Formula	Space group	System	Functional	Remark	Result
Cd3Zn2Te5	Cm	-	DFT (PBEsol)	without LO-TO splitting	top zone-centre optical mode 179 cm-1
Nb2PdS4Se2	C2/m, No. 12	freestanding sheet, 1 layer	DFT-LDA	doubtful: it includes the strain energy of another functional's geometry	enthalpy of formation -0.90 eV/atom